DFT results

Formula	Space group	Method	Remark	Result
C14H20N2O	No. 2	r2SCAN+rVV10	-	elastic constant (C45) 0.1 GPa; elastic constant (C46) 1.0 GPa; elastic constant (C56) -0.6 GPa
Ti2VNi	P4/mmm	r²SCAN	-	interband ε2 (3 eV) 21; interband ε2 (5 eV) 8.9
ScSi4B18C	No. 12	r²SCAN	-	nearest neighbours (B–C) 1.65 Å; nearest neighbours (B–B) 1.70 Å; nearest neighbours (Si–B) 1.99 Å; nearest neighbours (Si–Si) 2.31 Å; nearest neighbours (Sc–B) 2.70 Å
LaAg3Al2 intermetallic	No. 63	r²SCAN	-	width of hyperbolic range 0.00 eV; mean interband ε2 from 800 to 2500 nm 36
Pt2Cu2Zn7	Imm2	r²SCAN	-	unscreened plasma energy of free electrons 6.11 eV; least unscreened plasma energy over polarisations 5.22 eV; lowest plasmon 13.93 eV; plasmonic quality −ε1/ε2 at 633 nm 0.75; sunlight absorbed by an opaque piece 30 %; daylight through a 10 nm film 32 %
strontium yttrium telluride (Sr4YTe5)	No. 87	r2SCAN+rVV10	-	resistivity times mean free path along worst axis 49.5 ×10⁻¹⁶ Ω m²
cesium lanthanum terbium sulfide (Cs3La2TbS6)	No. 12	HSE06	4f levels left out	calculated band gap 3.2 eV
V3AuC	Pm-3m	r²SCAN	-	interband ε2 (0.5 eV) 47; interband ε2 (0.75 eV) 49; interband ε2 (1 eV) 33; interband ε2 (1.25 eV) 33; interband ε2 (1.5 eV) 29; interband ε2 (2 eV) 27
AgBiF5	C2/c	r²SCAN	-	electrons per atom (filled shells, F 2p) 5.6; band centre from the valence band top (filled shells, F 2p) -3.54 eV
calcium iridium gallium germanide (Ca3IrGa3Ge2)	No. 189	r²SCAN	-	resistivity times mean free path along worst axis 20.2 ×10⁻¹⁶ Ω m²
Cs2RbGe2Br7	C2/m	r2SCAN+rVV10	-	formation energy -1.3 eV/atom
Sc5Ta	Amm2	r²SCAN	-	electrons per atom (filled shells, Sc 3d) 1.9; band centre from the Fermi level (filled shells, Sc 3d) -0.99 eV; electrons per atom (filled shells, Ta 5d) 4.1; band centre from the Fermi level (filled shells, Ta 5d) -1.24 eV
Na3Er(PO4)2	No. 12	r2SCAN shifted to the HSE06 gap	4f levels left out	onset of direct absorption at 1 per μm 7.45 eV; calculated onset above band gap 0.78 eV; onset of direct absorption at 10 per μm 8.27 eV; direct absorption at 589 nm 0.00 per μm; efficiency of an ideal solar cell 0.5 μm thick by direct absorption 0.0 %
barium gold oxide (BaAuO2)	No. 12	r2SCAN + spin-orbit coupling	-	valence spin splitting 0.00 meV; valence spin splitting coefficient α 0.00 eV Å; conduction spin splitting 0.00 meV; conduction spin splitting coefficient α 0.00 eV Å
TaPd2Au2 intermetallic	No. 12	r²SCAN	-	mean interband ε2 from 800 to 2500 nm 25
ScZrCu	C2/m	r²SCAN	-	plasma frequency 3.09 eV; rms Fermi velocity 2.96 ×10⁵ m/s; resistivity times mean free path 16.7 ×10⁻¹⁶ Ω m²; lowest plasma frequency 2.44 eV; highest plasma frequency 3.42 eV; resistivity times mean free path along best axis 14.4 ×10⁻¹⁶ Ω m²
Au2ReCl8	P-1	r2SCAN+rVV10	-	volume 24 Å³/atom
Mg2NiSn	P63/mmc	r²SCAN	-	plasma frequency 4.60 eV; rms Fermi velocity 7.08 ×10⁵ m/s; resistivity times mean free path 18.7 ×10⁻¹⁶ Ω m²; lowest plasma frequency 2.89 eV; highest plasma frequency 5.25 eV; resistivity times mean free path along best axis 15.0 ×10⁻¹⁶ Ω m²
YAm4N5	I4/m	r²SCAN	-	magnetisation 1.81 T; spin polarisation at Fermi level 100 %
lanthanum zinc gallium germanide (La2Zn4Ga3Ge)	No. 115	r²SCAN	-	states at the Fermi level per eV per atom of its element (Ge 4p) 0.26
potassium titanium bromide (K3Ti2Br9)	No. 4	r2SCAN+U+rVV10	-	volume 31 Å³/atom
NiRh2Pt intermetallic	No. 99	r²SCAN	-	nearest neighbours (Ni–Rh) 2.57 Å; nearest neighbours (Ni–Pt) 2.62 Å; nearest neighbours (Rh–Rh) 2.67 Å
strontium mercury beryllium fluoride (SrHgBe2F8)	No. 12	r²SCAN	-	r2SCAN gap without the coupling 4.14 eV
Ca3Al2Sn2	Immm	r²SCAN	-	absorption of a small sphere in water (400 to 700 nm) 12 μm²/μm³; absorption of a small sphere in water (700 to 1350 nm) 4.3 μm²/μm³
CrNi7	P4/mmm	r²SCAN	-	states at the Fermi level per eV per atom of its element (Cr 3d) 1.00; states at the Fermi level per eV per atom of its element (Ni 3d) 1.31
calcium platinum germanide (CaPtGe)	No. 62	r²SCAN	-	bulk modulus 100 GPa
celestine (strontium sulfate)	No. 62	GW (G₀W₀@r2SCAN)	-	calculated least direct gap 9.73 eV; quasiparticle weight at valence top 0.81; quasiparticle weight at conduction bottom 0.87; calculated band gap with spin-orbit coupling 9.65 eV; calculated least direct gap with spin-orbit coupling 9.73 eV
iron zirconium telluride (FeZrTe2)	No. 53	r2SCAN+rVV10	-	net magnetic moment 0.0 μB/atom
Y3MgRhIr2Zn2	No. 38	r²SCAN	-	nearest neighbours (Rh–Zn) 2.62 Å; nearest neighbours (Mg–Rh) 2.65 Å; nearest neighbours (Ir–Zn) 2.73 Å; nearest neighbours (Y–Rh) 2.77 Å; nearest neighbours (Y–Ir) 2.89 Å
C10H9NO2Se	No. 2	r2SCAN+rVV10	-	field gradient Vzz (N) -7.57 ×10²¹ V/m²; field gradient's asymmetry (N) 0.35; quadrupole coupling size (N) 3.74 MHz; highest NQR line (N) 3.14 MHz; field gradient Vzz (Se) -67.9 ×10²¹ V/m²; field gradient's asymmetry (Se) 0.82
TiTaW3 intermetallic	No. 8	r²SCAN	-	states at the Fermi level per eV per atom of its element (Ti 3d) 1.19; states at the Fermi level per eV per atom of its element (Ta 5d) 0.42; states at the Fermi level per eV per atom of its element (W 5d) 0.52
strontium nickel copper germanide (SrNiCuGe)	No. 160	r²SCAN	-	electrons per atom (filled shells, Ge 4p) 3.7; band centre from the Fermi level (filled shells, Ge 4p) -3.25 eV